{"compound": "fcc Ca (1 1 0)", "space_group": "Fm-3m, cubic", "system": "5.9 Å slab", "method": "DFT (PBE)", "work function [eV]": 2.79, "lab value": "Ca (Fm-3m): work function 2.76 eV (mean of literature values)"}
{"compound": "zirconium tantalum boride ZrTaB4", "space_group": "P6/mmm, hexagonal", "system": "point defect Mo_Zr, 1/4 substitution", "method": "DFT (PBE)", "remark": "doubtful: it includes the strain energy of another functional's geometry", "substitution energy [eV]": 2.36}
{"compound": "hafnium titanium nitride Hf4TiN5", "space_group": "I4/mmm, tetragonal", "system": "(1 1 0) facet, 6.7 Å slab", "method": "r2SCAN meta-GGA", "calculated band gap [eV]": 0.00}
{"compound": "IrCoGeSi", "space_group": "P2_1, monoclinic", "system": "point defect Ir_Co×, supercell of 32 atoms", "method": "DFT (PBEsol)", "density of states within about 0.4 eV of the Fermi level [states/eV per atom]": 0.401}